{"compound": "Gd2CoAl4Ge2", "space_group": "I4/mmm", "system": "(100) surface, 4.1 Å film", "method": "HSE06", "work function Φ [eV]": 3.53}